First-principles data

* hexagonal Na2MgSn (P6_3/mmc): r²SCAN mass per unit volume 2.85 g cm⁻³, decomposition energy (negative if stable) -58 meV atom⁻¹, atomisation energy per atom 2.07 eV/atom
* Na2RaSiO4 (P21/m): r²SCAN mass per unit volume 4.99 g cm⁻³, decomposition energy (negative if stable) 47 meV atom⁻¹, atomisation energy per atom 5.07 eV/atom
* orthorhombic Ba2AuP (Cmcm): r²SCAN mass per unit volume 6.78 g cm⁻³, atomisation energy per atom 3.76 eV/atom
* rhombohedral Rb2CuInCl6 (R-3m): r²SCAN+rVV10 mass per unit volume 3.63 g cm⁻³, decomposition energy (negative if stable) 20 meV atom⁻¹, atomisation energy per atom 3.30 eV/atom
* orthorhombic Fe2F7 (Imma): r²SCAN+U mass per unit volume 3.30 g cm⁻³, decomposition energy (negative if stable) 27 meV atom⁻¹
* orthorhombic LiBeVO4 (I2_12_12_1): r²SCAN mass per unit volume 3.16 g cm⁻³, decomposition energy (negative if stable) 44 meV atom⁻¹, atomisation energy per atom 5.67 eV/atom
* Tl4HgTe3 (I4/mcm): r²SCAN+rVV10 mass per unit volume 9.54 g cm⁻³, atomisation energy per atom 2.48 eV/atom, density of states at the Fermi level 0.246 per eV per atom
* monoclinic CoOsAs4 (P2/m): r²SCAN mass per unit volume 9.36 g cm⁻³, decomposition energy (negative if stable) 21 meV atom⁻¹, atomisation energy per atom 4.31 eV/atom, density of states at the Fermi level 0.168 per eV per atom